Compound & Symmetry & Case & Theory & Remark & Result \\
\hline
As1 Au1 Ca1(11$\bar{2}$0) surface & P6$_3$mc, No. 186 & 8.8 Å film & HISS & - & calculated smallest direct gap 1.339 eV \\
Ba1 N3 W1 & C2/m, No. 12 & - & HSE06 & - & calculated smallest direct gap 2.196 eV \\
Cd2 O1 S1(110) surface & Cmc2$_1$, No. 36 & 3.5 Å film & HSE06 & - & calculated smallest direct gap 2.997 eV \\
In2 Se1 Te1 & P$\bar{3}$m1, No. 164 & 2D form, 2 layers & GW (G₀W₀@r2SCAN) & - & calculated smallest direct gap 2.075 eV \\
Cd4 S1 Se3 & C2/m, No. 12 & - & HSE12s & - & calculated smallest direct gap 0.619 eV \\
Bi1 H1 Sr1 Zn1(11$\bar{2}$0) surface & P3m1, No. 156 & 9.0 Å film & r2SCAN & - & calculated smallest direct gap 1.709 eV \\
SrMg2Bi2 & C2/m & - & HISS & - & calculated smallest direct gap 0.790 eV \\
Ag2GeSTe2 & Cmc21 & (010) surface, 3.6 Å film & HSE06 & - & calculated smallest direct gap 2.283 eV \\
Ba1 Mg1 S2 & - & slab cut parallel to the (001) plane, about 9 Å thick (on the ordered crystal's own axes), with Ca for the outermost Ba & HSE06 & - & calculated smallest direct gap 3.205 eV \\
Ca2 Sn1 Te3(11$\bar{2}$0) surface & P$\bar{3}$m1, No. 164 & 13.4 Å film & HSE06 & - & calculated smallest direct gap 1.821 eV \\
Ba2 Pd1 Pt1(010) surface & P2$_1$/m, No. 11 & 6.9 Å film & LDA & doubtful: the gap is so narrow that the bands may be crossed or inverted & calculated smallest direct gap 0.083 eV \\
Ga1 O3 Sc1(10$\bar{1}$0) surface & P6$_3$/mmc, No. 194 & 5.7 Å film & r2SCAN+rVV10 & - & calculated smallest direct gap 2.405 eV \\
Ba1 Cd1 O2(001) surface & Pnma, No. 62 & 6.0 Å film & HSE03 & - & calculated smallest direct gap 2.813 eV \\
Pb2Sn4S3Se3 & P2/m & (110) surface, 7.2 Å film & vdW-DF2 & - & calculated smallest direct gap 0.618 eV \\
La2 Ni1 Pd1 Sb2(11$\bar{2}$0) surface & P$\bar{6}$m2, No. 187 & 4.5 Å film & PBEsol & - & calculated smallest direct gap 0.254 eV \\
As1 Cu1 O4 Pb1 & P$\bar{1}$, No. 2 & - & HSE06 & - & calculated smallest direct gap 3.407 eV \\
Cd3 S4 Zn1(11$\bar{2}$0) surface & R3m, No. 160 & 6.0 Å film & HISS & - & calculated smallest direct gap 3.298 eV \\
F1 In1 Se1 & C2/m, No. 12 & 2D form, 1 layer & HSEsol & - & calculated smallest direct gap 2.866 eV \\
Cd3 Hg2 Se1 Te4(100) surface & Imm2, No. 44 & 6.8 Å film & HSE06 & - & calculated smallest direct gap 1.708 eV \\
Sn2Si7C & R3m & (11-20) surface, 3.8 Å film & HSE06 & - & calculated smallest direct gap 0.220 eV \\
Pb4 Se3 Te1(100) surface & Imm2, No. 44 & 15.5 Å film & HSE06 & - & calculated smallest direct gap 0.758 eV \\
Cu4 Mg1 P2(001) surface & P4$_2$/mnm, No. 136 & 3.7 Å film & HSE06 & doubtful & calculated smallest direct gap 0.562 eV \\
Bi2 Co2 Sc1 Ta1 & Pmn2$_1$, No. 31 & - & HSE06 & - & calculated smallest direct gap 1.093 eV \\
I1 O4 Tl1(100) surface & I4$_1$/a, No. 88 & 8.8 Å film & HSE06 & - & calculated smallest direct gap 3.726 eV \\
Pd1 Sr1 Te1(110) surface & I4$_1$md, No. 109 & 14.1 Å film & r2SCAN+rVV10 & - & calculated smallest direct gap 0.632 eV \\
S1 Se3 Te1 Zn5(11$\bar{2}$0) surface & R3m, No. 160 & 8.0 Å film & r2SCAN & - & calculated smallest direct gap 2.329 eV \\
Bi2 O7 Si2 & C2/m, No. 12 & - & r2SCAN+D3(BJ)-ATM & - & calculated smallest direct gap 2.814 eV \\
AuRhO2 & P63/mmc & - & HSE06 & - & calculated smallest direct gap 2.533 eV \\
RbSbTe2 & R3m & - & GW (G₀W₀@PBEsol) & - & calculated smallest direct gap 1.648 eV \\
Pb5 S4 Se2 Sn1 & P$\bar{3}$m1, No. 164 & - & SOGGA & doubtful: the gap is so narrow that the bands may be crossed or inverted & calculated smallest direct gap 0.085 eV \\
Br4 I2 Rb2 Ti1 & C2/m, No. 12 & - & r2SCAN & - & calculated smallest direct gap 1.454 eV \\
Br1 I1 Nb1 Se2 & P$\bar{1}$, No. 2 & 2D form, 1 layer & HSE06+D3(BJ) & - & calculated smallest direct gap 2.097 eV; orientationally averaged effective hole mass (harmonic average) 1.263 m0 \\